Simulation summary

| crystal | case | functional | remark | IAO partial charge on C in the ground state [e] |
|---|---|---|---|---|
| SiO2 on 4H-SiC(1-100) | C atom (bonded to 1 O at 1.43 Å and 2 Si at 1.86 Å; 3.1 Å from the defect's centre; 0.4 Å into the 4H-SiC from the interface) at a Si dangling bond (backed by three C) with added H (charge +1; spin moment 1 μB; 0.5 Å into the amorphous SiO2 from the interface) in a stack | DFT-HSE06 | one small model of the interface; the defect has rebonded away from its first site | -0.40 |
| SiO2 on Si(001) | added C atom (bonded to 1 H at 1.11 Å and 3 Si at 1.95 to 1.96 Å; 4.0 Å into the Si from the interface) at C on Si's site with added H (charge 0; spin moment 1 μB; 3.7 Å into the Si from the interface) in a stack | DFT-HSE06 | one small model of the interface | -0.83 |